Comparing methods with experiment: density

### V5Si3 (P63/mcm)
| source | value | notes |
|---|---|---|
| PBEsol | 5.466 g/cm³ | calculated |
| r2SCAN | 5.36 g/cm³ | calculated |
| PBE | 5.31 g/cm³ | calculated |
| expt. | 5.27 g/cm³ | hexagonal, stabilized by carbon, boron or nitrogen |

### Fe3O4 (Fd-3m)
| source | value | notes |
|---|---|---|
| PBEsol | 5.904 g/cm³ | calculated |
| expt. | 5.18 g/cm³ | 298 K |
| expt. | 5.17 g/cm³ | magnetite |

### CaCrO4·H2O (Pbca)
| source | value | notes |
|---|---|---|
| r2SCAN | 2.84 g/cm³ | calculated |
| PBE0 | 2.79 g/cm³ | calculated |
| expt. | 2.793 g/cm³ | single crystal |
| expt. | 2.79 g/cm³ | - |

### Th2SbN2 (I4/mmm)
| source | value | notes |
|---|---|---|
| PBE | 8.92 g/cm³ | calculated |
| r²SCAN+rVV10 | 9.07 g/cm³ | calculated |
| r2SCAN | 8.94 g/cm³ | calculated |
| expt. | 9.17 g/cm³ | (Na0.25Bi0.75)2O2Cl type, X-ray density |

### RaI2 (Pnma)
| source | value | notes |
|---|---|---|
| r²SCAN+rVV10 | 5.99 g/cm³ | calculated |
| expt. | 5.83 g/cm³ | BaI2 type, orthorhombic, X-ray diffraction |

### Tl2CdSiTe4 (I-42m)
| source | value | notes |
|---|---|---|
| r²SCAN+rVV10 | 6.99 g/cm³ | calculated |
| r2SCAN | 6.72 g/cm³ | calculated |
| HSEsol | 7.17 g/cm³ | calculated |
| PBEsol | 7.26 g/cm³ | calculated |
| HSE06 | 6.723 g/cm³ | calculated |
| expt. | 7.075 g/cm³ | tetragonal, X-ray density |

### Li5Sn2 (R-3m)
| source | value | notes |
|---|---|---|
| r2SCAN | 3.58 g/cm³ | calculated |
| PBE | 3.568 g/cm³ | calculated |
| r²SCAN+rVV10 | 3.62 g/cm³ | calculated |
| PBEsol | 3.676 g/cm³ | calculated |
| expt. | 3.54 g/cm³ | rhombohedral, from lattice constants |

### MoOCl3 (P21/c)
| source | value | notes |
|---|---|---|
| r²SCAN+rVV10 | 3.19 g/cm³ | calculated |
| r²SCAN+U+rVV10 | 3.17 g/cm³ | calculated |
| expt. | 3.151 g/cm³ | monoclinic, single crystal, X-ray density, X-ray diffraction |

### washing soda (Na2CO3·10H2O)
| source | value | notes |
|---|---|---|
| r²SCAN+rVV10 | 1.56 g/cm³ | calculated |
| expt. | 1.46 g/cm³ | natron, specific gravity |
| expt. | 1.44 g/cm³ | 298 K |

### hexagonal Li3P (P63/mmc)
| source | value | notes |
|---|---|---|
| r2SCAN | 1.47 g/cm³ | calculated |
| PBE | 1.453 g/cm³ | calculated |
| HSE06 | 1.494 g/cm³ | calculated |
| r²SCAN+rVV10 | 1.48 g/cm³ | calculated |
| PBEsol | 1.5 g/cm³ | calculated |
| expt. | 1.43 g/cm³ | Na3As type, 298 K |
| expt. | 1.44 g/cm³ | hexagonal, calculated from X-ray cell |

### berryite Ag2Pb3Bi7Cu3S16
| source | value | notes |
|---|---|---|
| r2SCAN | 6.81 g/cm³ | calculated |
| expt. | 6.899 g/cm³ | berryite, calculated from X-ray cell |

### CaY2S4 (Pnma)
| source | value | notes |
|---|---|---|
| r2SCAN | 3.46 g/cm³ | calculated |
| r²SCANh | 3.46 g/cm³ | calculated |
| HSE06 | 3.47 g/cm³ | calculated |
| r²SCAN+rVV10 | 3.5 g/cm³ | calculated |
| expt. | 3.48 g/cm³ | Yb3S4 type, low-temperature modification, X-ray |

### TiP-type HfP (P63/mmc)
| source | value | notes |
|---|---|---|
| PBEsol | 9.867 g/cm³ | calculated |
| r2SCAN | 9.68 g/cm³ | calculated |
| expt. | 9.78 g/cm³ | X-ray |
| expt. | 9.742 g/cm³ | X-ray |

### beta-ZnP2
| source | value | notes |
|---|---|---|
| r²SCAN+rVV10 | 3.63 g/cm³ | calculated |
| LAK | 3.46 g/cm³ | calculated |
| HSE06 | 3.53 g/cm³ | calculated |
| PBE | 3.497 g/cm³ | calculated |
| r2SCAN | 3.59 g/cm³ | calculated |
| expt. | 3.55 g/cm³ | β, monoclinic |

### In2TiO5 (Pnma)
| source | value | notes |
|---|---|---|
| r²SCAN+rVV10 | 6.29 g/cm³ | calculated |
| HSEsol | 6.43 g/cm³ | calculated |
| HSE06 | 6.28 g/cm³ | calculated |
| r2SCAN | 6.23 g/cm³ | calculated |
| r²SCANh | 6.3 g/cm³ | calculated |
| expt. | 6280 kg/m³, or 6.28 g/cm³ | - |
| expt. | 6.25 g/cm³ | measured density |

### NiAs-type ScTe
| source | value | notes |
|---|---|---|
| PBE | 5.57 g/cm³ | calculated |
| vdW-DF3-opt2 | 5.72 g/cm³ | calculated |
| r²SCAN+rVV10 | 5.66 g/cm³ | calculated |
| r2SCAN | 5.58 g/cm³ | calculated |
| PBEsol | 5.84 g/cm³ | calculated |
| expt. | 5.65 g/cm³ | hexagonal, 298 K |